DFT results

compound, space group, case, method, remark, top zone-centre optical mode [cm⁻¹]
PdCoIn4, P4/mmm, -, DFT-PBEsol, without LO-TO splitting, 196
AsAu₂Ba₂BiPt₂Sn₂, #6, -, MACE-MPA-0 (machine-learned potential), without LO-TO splitting, 172
PbSn2S3, P-3m1, -, DFT-PBEsol, without LO-TO splitting, 233
HgZnTe2, P63mc, -, PET-OMat-S (machine-learned potential), without LO-TO splitting, 176
AlAsB₃N₃, #25, -, DFT-PBEsol, without LO-TO splitting, 1132
C₂SeSnZr₄, #187, -, DFT-PBEsol, without LO-TO splitting, 567
NbNi₂V₃, #123, -, SevenNet-l3i5 (machine-learned potential), without LO-TO splitting, 232
UFe2P2, P4/nmm, +0.5% biaxial strain in the (001) plane, MACE-MPA-0 (machine-learned potential), without LO-TO splitting, 362
GaHSiSr, #156, (101̄0) in-plane biaxial strain of -2.4%, DFT-PBEsol, without LO-TO splitting, 1120
C₁₀H₂₀N₆NiO₈S₂, #2, under 1 GPa, r2SCAN+D3(BJ), without LO-TO splitting, 3340
AlGdPd, #62, -, DFT-PBEsol, without LO-TO splitting, 280
AsCd₆Na₃P₅Rb₃, #157, -, PET-OMat-S (machine-learned potential), without LO-TO splitting, 305
SrNa2S2, I4/mmm, -, PET-OMAD-S (machine-learned potential), without LO-TO splitting, 271
FeRhSi₂Sr₂, #115, -, SevenNet-l3i5 (machine-learned potential), without LO-TO splitting, 343
GaNi₂Ti, #123, -, PET-OMat-S (machine-learned potential), without LO-TO splitting, 282
AlRhSr₂, #160, -, DFT-HSE06, without LO-TO splitting, 314